- MoFe₂B₄ (space group #71), under biaxial strain of +0.75% in the (100) plane: LDA average DOS within approximately ±0.2 eV of the Fermi level 0.556 states/eV per atom, spin polarization near the Fermi level -60.34 %, maximum site-projected spin moment 0.713 μB
- MoRe6Co (space group P-6m2): SCAN (remark: doubtful: the average over energy may be far from the value at the Fermi level itself, and can even change the other way) average DOS within approximately ±0.2 eV of the Fermi level 0.774 states/eV per atom
- hcp Ta (space group P63/mmc): AM05 average DOS within approximately ±0.2 eV of the Fermi level 1.218 states/eV per atom
- eta-AuSn₄ (space group #68): TPSS average DOS within approximately ±0.2 eV of the Fermi level 0.435 states/eV per atom
- MnFe₂Pt₃ (space group #123): PBE average DOS within approximately ±0.2 eV of the Fermi level 0.688 states/eV per atom, spin polarization near the Fermi level -37.04 %, maximum site-projected spin moment 3.687 μB
- titanium(III) nitride: AM05 average DOS within approximately ±0.2 eV of the Fermi level 0.404 states/eV per atom, average Fermi velocity 7.308 10⁵ m/s, arithmetic mean of the Voigt and Reuss shear moduli 198.7 GPa, E_Hill 489.3 GPa, elastic stiffness constant C11 644.5 GPa, elastic stiffness constant C12 132.6 GPa; vs measured: shear modulus = 173 GPa (Brillouin scattering), Young's modulus = 440 GPa, C11 = 625 GPa (cubic), C12 = 171 GPa (cubic)
- Ru₂Cu₃ (space group #166): PBE average DOS within approximately ±0.2 eV of the Fermi level 0.764 states/eV per atom
- CsCl-type ruthenium monoaluminide, under biaxial strain of -2.4% in the (001) plane: PBEsol average DOS within approximately ±0.2 eV of the Fermi level 0.736 states/eV per atom, average Fermi velocity 5.832 10⁵ m/s, E_strain 17.75 meV atom⁻¹, mean in-plane stress σ_∥ (positive = tensile) -9.016 GPa
- PbC3 (space group P-4m2): PBE average DOS within approximately ±0.2 eV of the Fermi level 0.378 states/eV per atom, average Fermi velocity 6.512 10⁵ m/s
- vanadium(IV) oxide (space group #136), same cell size and shape as NbO₂: PBE average DOS within approximately ±0.2 eV of the Fermi level 0.647 states/eV per atom, spin polarization near the Fermi level 99.98 %, maximum site-projected spin moment 1.155 μB
- MnZn (space group #221), under biaxial strain of +2% in the (110) plane, other dimensions fixed: PBE average DOS within approximately ±0.2 eV of the Fermi level 0.517 states/eV per atom, average Fermi velocity 2.866 10⁵ m/s, spin polarization near the Fermi level -27.15 %, maximum site-projected spin moment 2.800 μB; vs measured: unstrained Mn0.50Zn0.50 (alloy, β1, CsCl type, Pm-3m): ordered moment = 3.4 μB (for Mn, canted, total Mn moment, neutron diffraction)
- TiCrC₂ (space group #123): SCAN (remark: not the ground state) average DOS within approximately ±0.2 eV of the Fermi level 0.446 states/eV per atom, average Fermi velocity 3.196 10⁵ m/s, spin polarization near the Fermi level 66.43 %, maximum site-projected spin moment 1.996 μB
- TaNbCr₃Mn (space group #160): LDA average DOS within approximately ±0.2 eV of the Fermi level 1.410 states/eV per atom
- Cu₄InBi (space group #187), P = 8 GPa: r2SCAN average DOS within approximately ±0.2 eV of the Fermi level 0.293 states/eV per atom
- Cd₃PBi (space group #67): PBEsol average DOS within approximately ±0.2 eV of the Fermi level 0.366 states/eV per atom
- HfTiN₂ (space group #123): r2SCAN+rVV10 average DOS within approximately ±0.2 eV of the Fermi level 0.387 states/eV per atom, average Fermi velocity 7.786 10⁵ m/s